[HSE06 hybrid DFT] AgO3Rb3 [No. 2]: calculated direct band gap = 2.85 eV, bandgap calculated with spin–orbit coupling (SOC) = 2.85 eV
[HSE06 hybrid DFT] RbInVCl6 [P-31c]: calculated direct band gap = 2.96 eV
[HSE06 hybrid DFT] Cu2F8LiNa [No. 97]: calculated direct band gap = 3.88 eV, bandgap calculated with spin–orbit coupling (SOC) = 3.83 eV
[HSE06 hybrid DFT] BaGeO6Re [No. 149]: calculated direct band gap = 2.17 eV
[r2SCAN+U] CaF4Mn [No. 15]: calculated direct band gap = 4.33 eV
[HSE06 hybrid DFT] Cs2ScSe4Y [No. 164]: calculated direct band gap = 3.22 eV, bandgap calculated with spin–orbit coupling (SOC) = 2.29 eV, calculated direct gap Eg,dir with spin-orbit coupling included = 3.07 eV
[HSE06 hybrid DFT] Na2YIrO6 [P21/c]: calculated direct band gap = 0.90 eV
[HSE06 hybrid DFT] Mn2O5P [No. 15]: calculated direct band gap = 1.87 eV